Calculated properties

crystal, space group, case, method, remark, result
In-Ga-O in the amorphous phase (In:Ga at. ratio 1:2), -, "O atom (bonded to 1 In and 2 Ga; 3.45 Å from the defect) at interstitial H (charge -1; as H on metal; nearest metals Ga at 1.7 Å, In at 1.9 Å, Ga at 3.0 Å, Ga at 3.3 Å and In at 3.3 Å)", DFT-r2SCAN, such values missed their lab check; a learned potential made the glass; usually not the lowest form at this charge, ¹⁷O quadrupole coupling constant (C_Q) 4.01 MHz; EFG tensor asymmetry 0.42
zinc-blende ZnTe, -, "Cu_Zn, most stable configuration of each charge state", DD-r2SCAN, not checked against measurements, "principal value of the isotropic elastic dipole tensor, P, for q = -1 and EF = E_VBM (positive = expansive) -2.6 eV"
interstitial O in amorphous In-Zn oxide (In:Zn = 1:5), -, "at a site where it rests at charge 0 as a peroxide ion, with O bonded to In at 2.16 Å, In at 2.21 Å, and O bonded to Zn at 1.97 Å, Zn at 2.00 Å, Fermi level at the conduction band minimum, against ½O2", DFT-HSE06, "a learned potential made the glass; not checked against measurements, and a related check on crystals missed; a single hole may be bound too weakly; one site in one model; includes a lasting rearrangement of the glass; a lower form of another sort isn't counted", "defect formation energy, q = -1 0.06 eV"
AsH3/fluorinated w-ZnO(10-10) (11.9 F nm⁻²), -, 0.75 intact molecules per nm², rev-vdW-DF2//r2SCAN+rVV10, "not checked against measurements; the surface is metastable, as it has a lower form", ΔE_ads (negative means binding) -0.39 eV
one Ar atom on free-standing graphene with a divacancy rebuilt as three pentagons and three heptagons, -, -, transition-state theory on RPBE-D3(0) on r2SCAN+rVV10 geometries, "not checked against measurements; bonds of the sheet break open; the path crosses beside the opening; rough, by a factor of ten or more; no tunnelling", "log10 of the through-sheet barrier-crossing rate (s⁻¹ per pore, from the gas phase at 1 bar, 25 °C) -340.1; log10 of the through-sheet barrier-crossing rate (s⁻¹ per pore, from the gas phase at 1 bar, 400 °C) -147.7"
OH-terminated amorphous InGaZnO4 (6.9 OH nm⁻²), -, "band of the rock of CH3 bonded to C (mixed with the C-C stretch of CH3 bonded to C; the 3rd highest in wavenumber of 3 such; 2 modes per cell) at the reacting site before the step O-SiH2(NHtBu)* + H2O → O-SiH2(OH)* + tBuNH2 (earlier: SiH2(NHtBu)2 binds at O-H and loses NHtBu as tBuNH2), cell area 1.2 nm²", DFT-PBEsol, "not checked against measurements; one small patch, and a learned potential made the glass; rough, from few k-points", in-plane IR intensity per cell (x + y) 6.8 km/mol
O3 adsorbed on monolayer MoSe2 (freestanding), -, 0.66 intact molecules per nm², r2SCAN+rVV10, "not checked against measurements; the gap nearly closes, so it's sensitive to the cell and method", ΔE_ads (negative means binding) -0.33 eV
"freestanding (010)-oriented HfO2 thin film 2 cation layers thick, cut from the ferroelectric orthorhombic Pca2_1 phase", -, "polar c axis, 2 O replaced with F (2 F per O) on each face of a 26 Å² surface cell", one-shot HSE06 on r2SCAN+rVV10 orbitals and geometries, this method missed its lab check; it may have no barrier to the lower form; only metastable; the k-mesh can miss a band edge, bulk-referenced ionization potential (average of the two surfaces) 10.78 eV
zircon (ZrSiO4), -, "V_O, M_tot = 0 μ_B at q = 0, M_tot = 1 μ_B at q = -1", HISS + one-dimensional multiphonon theory with HSE06 coupling, "such values missed their lab check badly, and real capture can be far faster", "direct non-radiative multiphonon capture cross-section for electrons at 300 K, defect initially in charge state 0 3.9e-15 cm²"
zinc-blende GaAs, F-43m, "Tc on Ga's site, net spin 1 μB at charge +1 and 0 μB at charge 0", DD-r2SCAN, "such barriers missed their lab check, and real ones can be far lower", "classical hole capture barrier at charge 0 from the configuration coordinate diagram 0.06 eV; ΔEb for h⁺ capture (Marcus), initial charge state 0 0.05 eV"
amorphous In-Ga-Zn oxide (In:Ga:Zn = 3:2:1), -, "O atom (bonded to 2 Ga and 1 Zn; 2.89 Å from the defect) at an O vacancy (charge 0; the missing O was bonded to 1 In and 2 Ga; nearest metals Ga at 1.5 Å, In at 1.9 Å, Ga at 2.2 Å, Ga at 3.4 Å and Ga at 3.5 Å)", DFT-r2SCAN, such values missed their lab check; a learned potential made the glass, ¹⁷O quadrupole coupling constant (C_Q) 5.32 MHz; EFG tensor asymmetry 0.23
fluorine interstitial in the subsurface region of Cu(100), -, "fluorine overlayer of 5.1 atoms/nm² (3 per cell), most loosely bound atom at its most stable interstitial site 2.15–4.3 Å deep, others left adsorbed", rev-vdW-DF2, "metastable, as a structure with another adatom moved lies lower", height of F relative to the top atomic plane of the clean surface -2.36 Å; r(F–nearest Cu) 2.01 Å; minimum separation between this F and the remaining F adatoms 5.70 Å; Bader charge of the fluorine atom -0.74 e
tetragonal barium titanium oxide, P4mm, Ca_Ba, r2SCAN with HSE06 band edges, the perfect host is probably unstable at 0 K; the carriers may be the host's own; a charge may not be stable; the host's gap is unsure; the carriers probably lie mostly on the host's atoms, (2+/0) defect level above the top of the valence band 0.43 eV; (2+/0) defect level below the bottom of the conduction band 2.87 eV
PFO(ads) → PF(ads) + O(ads) on the Rh(100) surface, -, -, harmonic transition-state theory on r2SCAN+rVV10//rev-vdW-DF2, the same calculation in rev-vdW-DF2 missed its lab check on barriers, "log₁₀ of the forward rate constant kf (s⁻¹) at 200 °C 0.2; log₁₀ of the forward rate constant kf (s⁻¹) at 300 °C 2.4; log₁₀ of the forward rate constant kf (s⁻¹) at 400 °C 4.0; 300 °C reverse rate constant per site at unit coverages, log10(k/s⁻¹) -1.8"
pristine Co(0001), -, "Cl atom (in ClHSi; bonded to Si) of reacted SiH3Cl (split into ClH2Si (on Co) and H (on Co)), θ = 1.19 nm⁻²", r2SCAN ΔSCF on r2SCAN+rVV10 geometries, "its lab check passed, but had no case like this; other products may be lower", "Cl 2p3/2 BE (vs. EF, one-point calibration to experiment) 199.43 eV"
HfC, Fm-3m, "Hf migration by the vacancy mechanism, self-diffusion", optB86b-vdW on r2SCAN geometries, not checked against measurements; a lower path may be missing; activation energies built on it missed their lab check, migration barrier in all three dimensions 4.77 eV
bilayer of a-HfO2 on top of a-InGaZn4O7, -, Ga atom (bonded to 3 O at 1.86 to 1.92 Å and 1 N at 1.87 Å; bonded to the added N; 0.6 Å into the amorphous InGaZn4O7 from the interface) at an O vacancy with added N (charge -1; 0.9 Å into the amorphous InGaZn4O7 from the interface) in a stack, r2SCAN ΔSCF on HSE06 geometries, atoms' shifts narrowly missed their lab check; one small model of the interface, "Ga 2p core-electron binding energy shift (ΔCEBE), zeroed at the interior average of the amorphous InGaZn4O7 film without the defect -0.68 eV"
H3PO4-induced splitting of GaCl2(H2O)-NHGa(OH)2(H2O) (GaN model cluster) at its Ga–N bond under aqueous conditions, -, "with 3 extra explicit water molecules and 1 M etchant, route where the new group first attaches to the metal", LC-ωPBE-D3(BJ)/SMD//B3LYP-D4, "this method missed its lab check; the change with temperature is unreliable; the metal has fewer neighbors than in many solids, so may react far more easily than its film; the metal may hold too few waters; ωB97M-V's barriers on metals are below measured ones; forms with a further bridge, which can be much lower, were left out", log10 of the pseudo-first-order Eyring rate constant per bond in s⁻¹ at 80 °C and 1 mol/L etchant 3.2; log10 of the pseudo-first-order Eyring rate constant per bond in s⁻¹ at 160 °C and 1 mol/L etchant 4.0
clean (001) face of TiSi2 in the C54 structure, -, "Ta atom (bonded to 4 N, and to 2 Si of the surface) of intact adsorbed Ta(NtBu)(NEt2)3, θ = 0.64 nm⁻²", RPBE ΔSCF on r2SCAN+rVV10 geometries, "its lab check passed, but had no case like this; the thin slab distorts; the surface is metastable, as it has a lower form; partly dissociated, with a bond stretched by over 18%; its calibration, in a metal, may not carry over; at best metastable, as a reacted form is lower; a bond of the surface opens; less sure for a transition metal in a compound", "Ta 4f7/2 BE (vs. EF, one-point calibration to experiment) 23.70 eV"
monoclinic ZrO2, P21/c, "Al on Zr's site next to Al on Zr's site, charge -2, atom: O with 1 Al at 1.92 Å and 2 Zr at 2.13 to 2.16 Å, 1.9 Å from the defect", DFT-r2SCAN, -, QTAIM atomic charge of O in the ground state -1.42 e; defect-induced change in the Bader charge on oxygen -0.06 e
the aqueous cleavage of the Hf-O bond of Hf(OH)3-OHf(OH)3 (a cluster model of HfO2) by H3PO4, -, "no further explicit waters, etchant at 1 mol/L, a path on which the metal first binds the new group", ωB97M-V/C-PCM//B3LYP-D4, "this method missed its lab check; in ωB97M-V/SMD it lies below a neighboring minimum, so is no barrier from that side; includes the metal's uptake of water; the metal may hold too few waters; forms with a further bridge, which can be much lower, were left out", "G(TS1) − G(separated reactants) for Hf–O formation at 25 °C -12.2 kJ mol⁻¹; G_rel of the 2nd TS (H transfer, 25 °C, reference: reactants at infinite separation) -23.9 kJ mol⁻¹; G(TS3, H transfer) − G(isolated reactants) at 25 °C -44.8 kJ mol⁻¹"
BN, F-43m, "C on B's site, charge -1, Cs symmetry", DFT-r2SCAN, -, mean separation of the defect's carbon atom from 3 neighbouring nitrogen atoms 1.484 Å; net μ_spin 0 μ_B
titanium, P63/mmc, Al on Ti's site at the top of the slip by 1/3[-12-10] on (10-10), DFT-r2SCAN, this method probably overstates the magnetism, m_Al at the fault-plane nearest site 0.02 μ_B; μ(Al) far from the fault 0.00 μ_B
gaseous Hf(NH2)(NMe2), -, name: amido(dimethylamido)hafnium, binary-encounter-Bethe (BEB) theory on G0W0 levels//ωB97X-D3(BJ), not checked against measurements, electron-impact TICS at 50 eV 17.6 Å²; electron-impact TICS at 70 eV 18.0 Å²; electron-impact TICS at 100 eV 17.1 Å²; electron-impact TICS at 200 eV 13.2 Å²; electron-impact TICS at 500 eV 7.62 Å²; electron-impact TICS at 1000 eV 4.59 Å²